Crystal  Symmetry  Case  Method  Remark  Result
hexagonal close-packed Ru(10-10) surface  -  film thickness 11.8 Å  PW91  -  density of states within about 0.2 eV of the Fermi level 1.180 states/eV per atom
AgSc  -  (110) slab, thickness ~7 Å, Mg replacing the outermost Sc atoms  PBEsol  -  density of states within about 0.2 eV of the Fermi level 0.662 states/eV per atom
HfTaN2(11-20) surface  P-6m2  film thickness 4.5 Å  r²SCAN  -  density of states within about 0.2 eV of the Fermi level 0.645 states/eV per atom
Hg3Li(0001) surface  P63/mmc  film thickness 9.6 Å  r²SCAN  doubtful  density of states within about 0.2 eV of the Fermi level 0.486 states/eV per atom
rock salt HfN(001) surface  Fm-3m  film thickness 15.9 Å  AM05  -  density of states within about 0.2 eV of the Fermi level 0.301 states/eV per atom
FeCoNi2  Pmmm  -  r²SCAN  -  density of states within about 0.2 eV of the Fermi level 0.622 states/eV per atom; mean Fermi velocity 4.111 10⁵ m/s; spin polarisation near the Fermi level -59.71 %; largest spin moment on one atom 2.933 μB
Ge3C(11-20) surface  P3m1  film thickness 5.4 Å  PBEsol  -  density of states within about 0.2 eV of the Fermi level 0.266 states/eV per atom
TiPtSi2(100) surface  Pmn21  film thickness 6.0 Å  r²SCAN  -  density of states within about 0.2 eV of the Fermi level 0.566 states/eV per atom
NiZnAl2(100) surface  P21/m  film thickness 18.6 Å  PBE  -  density of states within about 0.2 eV of the Fermi level 0.386 states/eV per atom
ZrTe2  P-3m1  -  LDA  -  density of states within about 0.2 eV of the Fermi level 0.332 states/eV per atom; mean Fermi velocity 5.386 10⁵ m/s
ordered Sn0.6Ge0.4(100) surface  P4/mbm  film thickness 8.0 Å  r²SCAN  -  density of states within about 0.2 eV of the Fermi level 0.359 states/eV per atom
WGe2(100) surface  I4/mmm  film thickness 14.9 Å  PBE  -  density of states within about 0.2 eV of the Fermi level 0.474 states/eV per atom